| compound | system | method | volume per cation at the transition state [Å³] | theoretical energy gap (at the transition state) [eV] |
|---|---|---|---|---|
| polar orthorhombic (Pca21) Hf0.5Zr0.5O2 with Lu on 6.25% of the cation sites and compensating vacancies on 1.56% of the O sites | (111) film at 0% biaxial strain, one quasi-random Hf15Zr15Lu2O63 cell, uniform polarization reversal through the tetragonal structure | r2SCAN+rVV10 | 33.64 | 4.19 |
| polar orthorhombic (Pca21) Hf₀.₅Zr₀.₅O₂ with Sr on 3.12% of the cation sites and compensating vacancies on 1.56% of the O sites | biaxially strained (-1%) (111) film, single Zr₁₆Hf₁₅SrO₆₃ SQS, coherent polarization reversal through the tetragonal structure | r2SCAN+rVV10 | 33.55 | 4.17 |